At the Stillinger-Weber (force field) level, CdZnSSe in R3m shows a bulk modulus of 68 GPa.

At the GGA-PBEsol level, In4PSb3 in P3m1 shows a density of 5.514 g/cm³, a mean distance to the nearest neighbour of 2.715 Å, a lattice constant a of 4.487 Å, a lattice constant c of 14.78 Å and a mean distance from the P site to its 4 nearest neighbours of 2.650 Å.

At the GGA-PBE level, wurtzite AlSb in P63mc, no. 186 (-1.2% biaxial strain in the (11-20) plane) (remark: doubtful) shows a mean electronic relative permittivity of 11.63 and a long-wavelength refractive index (mean over directions) of 3.411. As measured, unstrained AlSb (cubic, F-43m) has an electronic permittivity of 10.24 and a refractive index of 3.2 (at 5000 nm).

At the CHGNet 0.3.0 (machine-learned potential) level, intermetallic LaMnZn2 in P4/mmm, no. 123 (-3% uniaxial strain along [100]) shows an energy relative to the unstrained cell of 1.602 meV/atom and a uniaxial stress, positive in tension of -0.838 GPa.

At the AM05 level, NbCrP8 in C2 shows a volume of 16 Å³/atom.

At the MACE-MPA-0 (machine-learned potential) level, potassium cadmium phosphide (K4CdP2) in R-3m, no. 166 (+1% uniaxial strain along [0001]) shows an energy relative to the unstrained cell of 0.445 meV/atom and a uniaxial stress, positive in tension of 0.393 GPa.

At the EAM (force field) level, intermetallic TaMo in Cmmm, no. 65 (+0.75% biaxial strain in the (100) plane) (remark: without LO-TO splitting) shows a highest zone-center phonon of 220 cm-1.

At the GGA-PBE level, hafnium zirconium oxide (Hf3ZrO8) in P-42m, no. 111 (+1.6% biaxial strain in the (001) plane) shows a calculated smallest direct gap of 4.285 eV.

At the GGA-PBEsol level, Sc5AlIn2N8 in P2 (-2.25% biaxial strain in the (001) plane, other dimensions held) shows a hole mass (harmonic mean over directions) of 0.533 m_e, an energy relative to the unstrained cell of 19.89 meV/atom and a mean in-plane stress, positive in tension of -12.94 GPa.

According to DFT-LDA, Pt2NiAg2Cu7 in Pmm2 (-1% biaxial strain in the (001) plane) has a volume of 12 Å³/atom.

According to Stillinger-Weber (force field), mercury zinc telluride (HgZn3Te4) in Amm2, no. 38 (-3% uniaxial strain along [010]) has an energy relative to the unstrained cell of 4.704 meV/atom and a uniaxial stress, positive in tension of -1.688 GPa.

According to r²SCAN, Ga4PAs3 in Amm2, no. 38 (+3% biaxial strain in the (001) plane) has a lowest optical phonon at the zone centre (negative if imaginary) of 67.18 cm⁻¹.